Relaxed structures from a DFT study of an ordered monolayer of the thiol C11H24OS (R-SH → RS* + ½ H2, R = 11-hydroxyundecyl) on bare Ta(110)

They can include metastable forms, forms that only their symmetry keeps from distorting, and reference structures, such as a clean host or a free molecule. Many lattices were held, and may come from another functional. Learned potentials proposed many of the starting structures, and made any amorphous part.

A slab (22 C, 46 H, 2 O, 2 S and 20 Ta atoms), relaxed in rev-vdW-DF2 with the first 10 atoms held:
92
Lattice="-6.6556 2.6893 0 -0.9508 -5.3786 0 0 0 42" pbc="T T F"
Ta -2.852 -4.034 1
Ta -6.656 -1.345 1
Ta -3.803 -1.345 1
Ta -0.951 -1.345 1
Ta -4.754 1.345 1
Ta -4.754 -2.689 3.329
Ta -1.902 -2.689 3.329
Ta -5.705 0 3.329
Ta -2.852 0 3.329
Ta 0 0 3.329
Ta -3.821 -1.386 5.609
Ta -0.93 -1.325 5.604
Ta -4.729 1.348 5.646
Ta -2.832 -4.042 5.655
Ta -6.662 -1.346 5.695
Ta -1.774 -2.571 7.937
Ta -2.916 -0.156 7.86
Ta -5.649 0.079 7.941
Ta -4.691 -2.808 8.091
Ta -0.037 -0.016 8.062
S -2.86 -4.12 9.52
S -6.093 -1.56 9.691
C -2.851 -4.568 11.327
H -2.372 -0.187 11.365
H -6.11 0.982 11.405
C -5.867 -1.161 11.493
H -1.788 -4.675 11.594
H -4.773 -1.109 11.611
H -0.942 -2.566 11.803
H -3.219 -2.526 11.839
H -4.646 -3.566 11.919
C -6.508 0.128 11.986
H -6.237 -2.036 12.054
C -3.568 -3.528 12.157
C -6.211 0.279 13.486
H -5.115 0.337 13.63
C -3.346 -3.667 13.663
H -6.531 2.415 13.71
H -2.259 -3.672 13.872
H -3.675 -1.564 14.001
H -1.308 -1.257 14.039
H -6.527 -0.645 14.009
H -2.778 0.737 14.023
C -6.866 1.471 14.183
H -5.099 -2.563 14.298
C -4.002 -2.528 14.441
C -6.54 1.502 15.679
H -5.44 1.509 15.81
C -3.676 -2.525 15.931
H -1.091 -4.439 15.97
H -2.577 -2.523 16.063
H -6.886 0.558 16.144
H -3.933 -0.395 16.18
H -1.587 -0.012 16.32
H -4.033 -3.464 16.396
C -0.486 -0.005 16.436
H -5.374 -1.339 16.566
C -4.271 -1.331 16.67
C -0.127 0.009 17.923
H -6.632 -2.693 18.034
C -3.896 -1.288 18.149
H -1.295 -3.239 18.185
H -2.794 -1.291 18.247
H -0.484 -0.928 18.395
H -4.123 0.847 18.37
H -2.747 -4.158 18.587
H -4.245 -2.214 18.645
C -1.645 -4.168 18.679
H -5.569 -0.075 18.779
C -4.466 -0.076 18.877
C -1.246 -4.128 20.155
H -6.802 -1.526 20.235
H -1.281 -1.972 20.32
C -4.094 -0.004 20.358
H -5.258 -3.233 20.544
H -2.993 -0.008 20.468
H -1.654 -5.009 20.684
H -2.785 -2.746 20.842
C -1.684 -2.845 20.866
H -4.457 -0.915 20.875
H -5.781 1.235 20.881
C -4.687 1.229 21.033
C -1.176 -2.773 22.303
H -6.781 -0.41 22.353
C -4.411 1.319 22.531
H -4.287 -3.875 22.713
O -1.193 -1.422 22.828
H -1.746 -3.445 22.968
H -4.665 0.356 23.023
O -6.066 -2.977 23.144
H -2.087 -1.214 23.157
H -6.066 2.152 23.166

A slab (22 C, 46 H, 2 O, 2 S and 20 Ta atoms), relaxed in rev-vdW-DF2 with the first 10 atoms held:
92
Lattice="-6.6556 2.6893 0 -0.9508 -5.3786 0 0 0 42" pbc="T T F"
Ta -2.852 -4.034 1
Ta -6.656 -1.345 1
Ta -3.803 -1.345 1
Ta -0.951 -1.345 1
Ta -4.754 1.345 1
Ta -4.754 -2.689 3.329
Ta -1.902 -2.689 3.329
Ta -5.705 0 3.329
Ta -2.852 0 3.329
Ta 0 0 3.329
Ta -3.812 -1.351 5.648
Ta -0.966 -1.332 5.635
Ta -4.758 1.32 5.611
Ta -2.842 -4.009 5.65
Ta -6.647 -1.331 5.673
Ta -4.866 -2.787 7.882
Ta -6.657 2.663 7.912
Ta -1.82 -2.584 7.975
Ta -5.704 0.046 7.981
Ta -2.806 0.046 8.03
S -4.181 -1.197 9.608
S -2.299 -4.275 9.771
H -7.031 -2.543 10.936
C -1.371 -4.902 11.281
C -4.011 -1.266 11.455
H -3.024 -1.73 11.601
H -0.985 -0.402 11.636
H -3.498 0.827 11.611
H -0.809 -2.907 11.815
H -4.785 -1.972 11.8
C -4.092 0.079 12.169
H -5.136 0.447 12.174
C -1.318 -3.771 12.289
H -2.352 -3.442 12.499
H -6.248 -1.704 13.463
H -2.497 -0.391 13.55
C -7.3 -1.404 13.622
C -3.554 -0.065 13.602
H -4.088 -3.344 13.949
H -1.146 -4.958 14.099
H -4.093 -0.886 14.115
H -6.866 0.665 14.053
C -0.71 -2.88 14.55
C -3.643 1.196 14.464
H -4.702 1.499 14.573
H -1.769 -2.579 14.671
H -1.956 0.718 15.739
H -5.685 -0.684 15.824
C -6.75 -0.401 15.928
C -3.021 1.002 15.852
H -3.59 -2.284 16.258
H -6.387 1.696 16.296
H -7.245 -1.257 16.429
H -3.51 0.142 16.352
C -4.078 -3.147 16.756
C -6.867 0.84 16.81
H -5.143 -2.867 16.867
H -1.28 -1.575 16.915
H -2.39 -3.599 18.041
C -3.461 -3.339 18.144
H -5.178 0.416 18.096
C -6.249 0.675 18.196
H -6.883 -2.593 18.542
H -3.132 -1.238 18.531
H -2.986 1.171 18.639
H -6.723 -0.185 18.71
C -3.604 -2.104 19.038
H -4.676 -1.847 19.136
H -0.819 -0.514 19.146
C -6.399 1.924 19.06
H -1.923 -2.535 20.332
C -2.99 -2.261 20.431
H -4.717 1.601 20.388
C -5.804 1.791 20.46
H -2.629 -0.147 20.727
H -6.556 -1.461 20.863
H -3.47 -3.105 20.963
H -6.236 0.901 20.959
H -1.458 -4.843 21.328
C -7.027 -2.353 21.317
C -3.105 -0.985 21.27
H -4.169 -0.709 21.4
H -1.41 -1.498 22.53
C -2.434 -1.106 22.634
C -6.565 -2.482 22.767
H -5.464 -2.415 22.833
H -5.908 1.906 23.171
H -2.98 -1.811 23.287
O -2.297 0.177 23.293
O -7.084 -1.429 23.586
H -1.389 -4.295 23.683
H -3.149 0.414 23.704

A slab (22 C, 46 H, 2 O, 2 S and 20 Ta atoms), relaxed in rev-vdW-DF2 with the first 10 atoms held:
92
Lattice="-6.6556 2.6893 0 -0.9508 -5.3786 0 0 0 42" pbc="T T F"
Ta -2.852 -4.034 1
Ta -6.656 -1.345 1
Ta -3.803 -1.345 1
Ta -0.951 -1.345 1
Ta -4.754 1.345 1
Ta -4.754 -2.689 3.329
Ta -1.902 -2.689 3.329
Ta -5.705 0 3.329
Ta -2.852 0 3.329
Ta 0 0 3.329
Ta -3.81 -1.353 5.648
Ta -0.966 -1.333 5.637
Ta -4.758 1.316 5.609
Ta -2.842 -4.01 5.651
Ta -6.645 -1.332 5.674
Ta -4.867 -2.79 7.877
Ta -6.656 2.66 7.913
Ta -1.819 -2.588 7.98
Ta -5.7 0.043 7.984
Ta -2.803 0.044 8.032
S -4.17 -1.212 9.606
S -2.296 -4.282 9.779
H -7.023 -2.565 10.924
C -1.363 -4.933 11.276
C -3.995 -1.312 11.45
H -3.004 -1.774 11.585
H -0.974 -0.442 11.614
H -3.488 0.778 11.643
H -4.764 -2.028 11.785
H -0.798 -2.95 11.852
C -4.08 0.019 12.188
H -5.125 0.384 12.198
C -1.311 -3.822 12.307
H -2.345 -3.494 12.521
H -6.245 -1.785 13.472
C -7.297 -1.483 13.634
H -2.485 -0.469 13.562
C -3.543 -0.146 13.619
H -4.078 -3.43 13.994
H -1.147 -5.044 14.095
H -4.08 -0.976 14.12
H -6.857 0.576 14.103
C -3.634 1.103 14.499
C -0.705 -2.976 14.584
H -4.693 1.404 14.608
H -1.763 -2.673 14.707
H -1.951 0.613 15.775
H -5.682 -0.799 15.853
C -3.017 0.894 15.886
C -6.747 -0.519 15.96
H -3.591 -2.397 16.316
H -7.243 -1.381 16.448
H -3.506 0.028 16.375
H -6.388 1.575 16.352
C -4.08 -3.264 16.802
H -5.146 -2.987 16.911
C -6.867 0.712 16.856
H -1.28 -1.707 16.962
H -2.399 -3.727 18.093
H -5.178 0.283 18.142
C -3.471 -3.468 18.193
C -6.251 0.535 18.242
H -6.901 -2.735 18.607
H -3.145 -1.371 18.598
H -6.722 -0.333 18.745
H -2.999 1.037 18.678
C -3.619 -2.241 19.095
C -6.412 1.775 19.116
H -4.691 -1.984 19.192
H -0.834 -0.671 19.204
H -1.942 -2.684 20.392
H -4.73 1.447 20.443
C -3.01 -2.409 20.49
C -5.818 1.633 20.517
H -2.648 -0.297 20.803
H -6.573 -1.622 20.934
H -3.493 -3.256 21.014
H -6.247 0.738 21.009
C -3.124 -1.139 21.34
H -1.474 -5.009 21.392
C -7.043 -2.518 21.382
H -4.187 -0.865 21.473
H -1.427 -1.661 22.592
C -2.451 -1.272 22.702
C -6.582 -2.655 22.831
H -5.481 -2.593 22.898
H -5.929 1.732 23.23
H -2.995 -1.986 23.347
O -2.316 0.004 23.375
O -7.098 -1.605 23.656
H -1.403 -4.471 23.755
H -3.163 0.226 23.803

A slab (11 C, 23 H, 1 O, 1 S and 12 Ta atoms), relaxed in rev-vdW-DF2 with the first 6 atoms held:
48
Lattice="4.754 2.6893 0 -3.8032 2.6893 0 0 0 42" pbc="T T F"
Ta -1.902 1.345 1
Ta 0.951 1.345 1
Ta 0 4.034 1
Ta 0 0 3.329
Ta -0.951 2.689 3.329
Ta 1.902 2.689 3.329
Ta 0.976 1.382 5.635
Ta 2.827 3.999 5.636
Ta -0.003 4.037 5.676
Ta 0.067 0.098 7.901
Ta -1.02 2.597 7.909
Ta 1.891 2.7 8.08
S -0.06 4.082 9.563
H 0.457 0.395 11.356
C 0.159 4.025 11.408
H 0.935 3.259 11.574
H 3.546 3.413 11.845
H -0.795 3.658 11.823
C 4.375 2.688 11.966
H 1.301 1.666 13.399
C 0.997 5.28 13.435
H 1.824 4.548 13.522
C 0.495 1.238 14.029
H -0.341 1.965 13.983
H 0.166 4.868 14.042
H 2.229 2.894 15.438
C 0.994 1.115 15.469
H -1.971 3.081 15.503
H 0.195 0.674 16.098
C 1.446 2.442 16.08
H 0.601 3.159 16.07
H -1.539 1.391 17.47
C 1.98 2.304 17.506
H -0.976 4.28 17.512
H 1.201 1.849 18.147
C 2.432 3.632 18.115
H 1.587 4.349 18.101
H -0.533 2.589 19.428
C 2.965 3.506 19.543
H 3.788 2.766 19.568
C -1.297 2.154 20.099
H -2.132 2.878 20.128
H 2.174 3.099 20.201
H 0.172 1.36 21.477
C -0.706 2.034 21.49
O -0.314 3.355 21.927
H -1.453 1.602 22.186
H 0.209 3.263 22.743

A slab (11 C, 23 H, 1 O, 1 S and 12 Ta atoms), relaxed in rev-vdW-DF2 with the first 6 atoms held:
48
Lattice="4.754 2.6893 0 -3.8032 2.6893 0 0 0 42" pbc="T T F"
Ta -1.902 1.345 1
Ta 0.951 1.345 1
Ta 0 4.034 1
Ta 0 0 3.329
Ta -0.951 2.689 3.329
Ta 1.902 2.689 3.329
Ta 0.973 1.384 5.635
Ta 2.823 4 5.635
Ta -0.002 4.035 5.675
Ta 0.065 0.101 7.903
Ta -1.023 2.597 7.909
Ta 1.905 2.689 8.081
S 0.063 3.994 9.562
H 0.215 0.572 11.322
C -0.072 4.196 11.406
H 2.747 1.978 11.562
H -0.097 3.177 11.832
H 2.017 4.505 11.876
C 1.057 5.05 11.96
H 1.119 1.837 13.329
C 4.6 2.778 13.41
H 3.639 3.329 13.456
C 0.953 0.967 13.996
H -1.894 3.096 14.002
H 0.659 4.572 14.047
H 1.984 3.167 15.286
C 0.64 1.472 15.404
H -0.311 2.04 15.378
C 1.738 2.355 15.998
H 0.456 0.61 16.076
H 2.666 1.761 16.106
H -1.808 1.754 17.239
H 0.478 3.625 17.206
C 1.36 2.97 17.346
H 1.034 2.17 18.038
C 2.494 3.768 17.991
H 3.294 3.065 18.287
H -3.38 2.696 18.88
C -2.683 1.904 19.209
H -0.868 3.093 19.19
C -1.488 2.542 19.919
H 1.502 3.968 19.922
H -0.851 1.749 20.348
H 1.34 1.657 20.612
C -1.887 3.499 21.026
O -0.68 3.984 21.652
H -2.529 2.985 21.769
H 2.875 1.975 22.305

A slab (11 C, 23 H, 1 O, 1 S and 12 Ta atoms), relaxed in rev-vdW-DF2 with the first 6 atoms held:
48
Lattice="4.754 2.6893 0 -3.8032 2.6893 0 0 0 42" pbc="T T F"
Ta -1.902 1.345 1
Ta 0.951 1.345 1
Ta 0 4.034 1
Ta 0 0 3.329
Ta -0.951 2.689 3.329
Ta 1.902 2.689 3.329
Ta -1.875 1.381 5.634
Ta -0.025 3.998 5.635
Ta 0.95 1.346 5.675
Ta 1.971 2.783 7.902
Ta 0.884 5.283 7.91
Ta -0.956 2.697 8.081
S 0.885 1.395 9.563
H 2.381 3.074 11.304
C 1.147 1.317 11.404
H -1.884 3.23 11.534
H 0.202 0.953 11.843
H 0.756 3.38 11.926
C 1.594 2.658 11.965
H -1.551 1.718 13.292
H 2.998 1.831 13.379
C 2.132 2.524 13.392
H 1.374 2.047 14.044
C 2.562 3.857 14.008
H 1.669 4.491 14.161
H -0.468 0.508 15.123
C 3.318 3.694 15.328
H -0.861 3.098 15.353
H 2.761 3.005 15.991
C -1.182 2.319 16.071
H -2.134 2.675 16.506
H 0.851 1.98 16.705
C -0.129 2.191 17.173
H 0.118 4.322 17.433
H -0.361 1.309 17.8
C -0.004 3.424 18.068
H 2.111 3.262 18.477
H -0.948 3.57 18.627
C 1.168 3.347 19.05
H -3.467 2.798 19.368
H 1.094 2.426 19.66
C 1.242 4.564 19.973
H -1.373 1.766 20.293
H 0.323 4.629 20.584
C -2.303 1.853 20.889
O -2.294 3.084 21.643
H 2.405 3.67 21.569
H -1.534 3.059 22.254

A slab (22 C, 46 H, 2 O, 2 S and 28 Ta atoms), relaxed in rev-vdW-DF2 with the first 14 atoms held:
100
Lattice="-9.5081 2.6893 0 -0.9508 -5.3786 0 0 0 42" pbc="T T F"
Ta -2.852 -4.034 1
Ta -9.508 -1.345 1
Ta -6.656 -1.345 1
Ta -3.803 -1.345 1
Ta -0.951 -1.345 1
Ta -7.606 1.345 1
Ta -4.754 1.345 1
Ta -7.606 -2.689 3.329
Ta -4.754 -2.689 3.329
Ta -1.902 -2.689 3.329
Ta -8.557 0 3.329
Ta -5.705 0 3.329
Ta -2.852 0 3.329
Ta 0 0 3.329
Ta -2.869 -4.064 5.64
Ta -6.668 -1.381 5.609
Ta -9.497 -1.308 5.608
Ta -3.784 -1.314 5.635
Ta -0.945 -1.343 5.662
Ta -7.606 1.346 5.695
Ta -4.759 1.341 5.662
Ta -1.972 -2.791 7.917
Ta -10.316 -2.56 7.911
Ta -4.673 -2.585 7.899
Ta -5.855 -0.132 7.915
Ta -7.532 -2.673 7.975
Ta -8.632 -0.016 7.974
Ta -2.851 -0.003 8.09
S -0.968 -1.279 9.53
S -4.729 1.296 9.507
C -5.741 -3.786 11.335
H -1.887 -3.305 11.302
C -0.725 -1.506 11.363
H -9.228 0.734 11.447
H -4.826 -3.201 11.517
H -6.618 -3.132 11.473
H -6.679 -0.659 11.565
H -4.218 -0.444 11.733
H -2.784 -1.885 11.845
H -0.708 -0.495 11.806
C -1.809 -2.398 11.934
C -4.848 0.341 12.196
C -6.245 -0.218 12.484
H -6.919 0.611 12.778
H -2.986 -4.42 13.187
H -8.049 -2.272 13.165
H -4.366 0.585 13.161
H -5.499 -2.067 13.312
H -0.64 -3.414 13.444
C -1.566 -2.813 13.388
C -6.181 -1.25 13.611
C -2.744 -3.627 13.923
H -3.639 -2.976 13.97
C -7.517 -1.852 14.043
H -1.4 -1.922 14.026
H -8.169 -1.051 14.441
H -5.702 -0.784 14.495
H -5.772 1.62 14.682
H -3.049 -0.435 14.91
H -8.302 1.465 14.852
C -7.331 -2.937 15.107
H -1.643 -4.941 15.238
C -2.529 -4.282 15.286
C -2.797 0.283 15.717
C -7.677 1.866 15.676
H -3.673 0.957 15.801
H -6.728 -2.523 15.939
H -2.301 -3.509 16.047
H -9.217 -2.697 16.137
H -6.876 -0.061 16.235
H -4.148 -1.936 16.477
H -9.394 -0.137 16.618
C -7.422 0.773 16.714
H -1.779 -1.188 16.936
C -2.64 -0.499 17.021
C -3.908 -1.286 17.343
H -4.755 -0.58 17.436
C -8.681 0.221 17.387
H -6.749 1.161 17.501
H -7.867 -1.738 17.78
H -5.319 -3.592 17.906
H -2.404 0.194 17.853
H -9.187 1.036 17.936
C -8.334 -0.917 18.35
H -10.304 -1.828 18.383
H -3.013 -2.854 18.559
C -3.865 -2.147 18.607
H -6.001 -2.166 18.704
C -5.185 -2.904 18.761
C -9.525 -1.485 19.094
H -7.585 -0.564 19.081
H -3.697 -1.503 19.491
H -9.975 -0.719 19.753
O -9.057 -2.605 19.885
H -6.396 1.692 20.035
C -5.367 -3.692 20.05
H -3.654 0.892 20.143
O -5.685 1.014 20.079
H -8.818 2.486 20.486
H -5.257 -3.022 20.926

A slab (22 C, 46 H, 2 O, 2 S and 28 Ta atoms), relaxed in rev-vdW-DF2 with the first 14 atoms held:
100
Lattice="0 8.0679 0 -6.6556 2.6893 0 0 0 42" pbc="T T F"
Ta -1.902 1.345 1
Ta -5.705 4.034 1
Ta -2.852 4.034 1
Ta 0 4.034 1
Ta -3.803 6.723 1
Ta -0.951 6.723 1
Ta -4.754 9.412 1
Ta 0 0 3.329
Ta -3.803 2.689 3.329
Ta -0.951 2.689 3.329
Ta -4.754 5.379 3.329
Ta -1.902 5.379 3.329
Ta -5.705 8.068 3.329
Ta -2.852 8.068 3.329
Ta -1.916 1.32 5.622
Ta -2.849 4.008 5.625
Ta -5.684 4.065 5.581
Ta -6.653 6.742 5.69
Ta -3.795 6.725 5.692
Ta -0.953 6.71 5.664
Ta -4.759 9.417 5.65
Ta -6.537 2.826 7.846
Ta -1.046 2.618 7.943
Ta -3.79 2.654 7.936
Ta -4.739 5.36 7.948
Ta -2.017 5.221 7.975
Ta -2.822 8.042 7.979
Ta -5.638 8.186 8.047
S -0.953 6.829 9.511
S -6.294 6.365 9.642
H -5.232 9.078 10.953
H -5.45 2.735 11.172
H -4.162 5.224 11.295
C -0.613 6.965 11.342
C -6.162 5.993 11.461
H -0.002 2.325 11.578
C -5.776 9.822 11.571
H -4.244 6.946 11.674
H -1.21 7.825 11.692
H -1.013 6.043 11.791
C -4.712 5.97 11.905
H -0.101 4.067 11.99
H -3.337 9.059 12.505
H -3.492 2.711 12.865
C -5.346 9.666 13.03
C -3.827 1.708 13.194
H -2.52 4.941 13.163
C -4.542 5.654 13.394
H -5.684 8.682 13.412
H -2.646 6.667 13.53
H -4.982 4.664 13.622
H -5.846 10.425 13.664
C -3.067 5.676 13.789
H -5.103 6.389 14.004
H -1.341 0.823 14.15
H -1.499 2.551 14.497
C -3.36 1.446 14.626
C -1.846 1.549 14.819
H -0.747 4.736 14.907
H -3.7 8.508 14.942
H -0.903 6.461 15.249
H -3.862 2.159 15.31
C -2.775 5.388 15.259
H -3.164 4.39 15.534
C -1.277 5.464 15.555
H -6.049 3.335 15.862
H -3.317 6.116 15.895
H -6.199 5.069 16.176
C -1.419 1.296 16.266
C -6.567 4.077 16.502
H -5.518 7.285 16.544
H -1.774 8.363 16.58
H -1.934 2.018 16.929
H -5.698 9.013 16.859
C -0.885 5.212 17.01
C -6.029 8.014 17.205
H -1.241 4.219 17.34
H -4.179 3.097 17.572
H -1.394 5.944 17.667
H -4.242 4.836 17.885
C -6.178 3.841 17.964
H -3.476 7.405 18.138
C -4.668 3.866 18.201
H -6.588 2.867 18.295
H -3.853 9.11 18.402
H -0.02 1.91 18.598
C -5.554 7.81 18.643
C -4.058 8.092 18.779
H -5.793 6.783 18.978
H -6.118 8.489 19.311
C -4.291 3.615 19.659
H -2.618 2.588 19.928
O -2.873 3.536 19.856
H -4.788 2.693 20.02
C -3.542 8.012 20.204
H -4.669 4.446 20.286
O -2.294 8.751 20.255
H -3.373 6.964 20.512
H -4.271 8.466 20.904
H -1.881 8.615 21.128

A slab (22 C, 46 H, 2 O, 2 S and 28 Ta atoms), relaxed in rev-vdW-DF2 with the first 14 atoms held:
100
Lattice="8.5572 8.0679 0 -3.8032 2.6893 0 0 0 42" pbc="T T F"
Ta -1.902 1.345 1
Ta 0.951 1.345 1
Ta 0 4.034 1
Ta 2.852 4.034 1
Ta 1.902 6.723 1
Ta 4.754 6.723 1
Ta 3.803 9.412 1
Ta 0 0 3.329
Ta -0.951 2.689 3.329
Ta 1.902 2.689 3.329
Ta 0.951 5.379 3.329
Ta 3.803 5.379 3.329
Ta 2.852 8.068 3.329
Ta 5.705 8.068 3.329
Ta 2.853 4.035 5.549
Ta -1.89 1.371 5.638
Ta 3.788 9.392 5.646
Ta 0.941 1.343 5.678
Ta -0.019 4.015 5.659
Ta 1.92 6.744 5.661
Ta 4.758 6.726 5.677
Ta 0.95 5.381 7.838
Ta 1.974 2.8 7.877
Ta 3.724 5.259 7.89
Ta 5.769 8.165 7.927
Ta 4.687 10.679 7.945
Ta -0.977 2.697 8.067
Ta 2.869 8.067 8.077
S 0.858 1.49 9.59
S 4.782 6.651 9.557
H 0.003 3.859 11.001
H 1.736 3.762 11.272
H 4.093 8.785 11.341
C 0.715 1.869 11.417
C 4.677 6.718 11.414
C 0.767 3.372 11.641
H 5.816 8.535 11.587
H -0.245 1.426 11.728
H 3.695 6.281 11.663
H 5.474 6.055 11.792
H -2.263 4.023 11.915
C 4.821 8.152 11.888
H -0.157 5.774 12.639
H 1.577 5.679 12.95
C 0.551 3.777 13.101
H 7.797 7.685 13.205
C 0.596 5.296 13.296
C 4.622 8.322 13.394
H -2.832 2.107 13.49
H -0.425 3.391 13.457
H 1.315 3.299 13.745
H 3.629 7.928 13.687
C 4.73 9.792 13.794
H 5.366 7.721 13.952
H 3.444 5.03 14.331
H 5.181 4.941 14.649
C 0.362 5.718 14.747
H -0.899 1.352 14.985
C 4.2 4.541 14.975
H -0.616 5.322 15.088
H 0.842 1.186 15.233
C 4.517 10.075 15.278
H 1.12 5.234 15.395
C -0.141 0.81 15.587
H 7.33 7.003 15.592
H 5.264 9.519 15.877
H 3.24 6.936 16.086
C 3.954 4.919 16.437
H 4.972 6.831 16.418
H -0.969 3.203 16.677
C 3.988 6.421 16.719
H 2.971 4.513 16.751
H 0.778 3.03 16.856
C -0.312 1.179 17.059
H 0.9 7.103 17.075
C -0.191 2.686 17.273
H 7.266 8.89 17.433
H 0.446 0.652 17.67
H 3.029 8.781 17.851
C 3.729 6.754 18.19
H 4.758 8.664 18.239
H -0.893 5.17 18.265
H 0.857 4.95 18.39
H 2.738 6.353 18.485
C 3.763 8.253 18.488
C -0.291 3.143 18.728
H 4.478 6.237 18.818
C -0.106 4.656 18.851
H -1.269 2.84 19.149
H 0.476 2.619 19.332
H 3.274 4.377 19.849
C 3.452 8.561 19.94
O 7.232 7.308 20.091
H 2.475 8.124 20.224
C -0.132 5.175 20.282
O 3.949 3.895 20.364
H 4.23 8.116 20.592
H -1.104 4.939 20.761
H 0.655 4.693 20.886
H 7.034 7.516 21.022
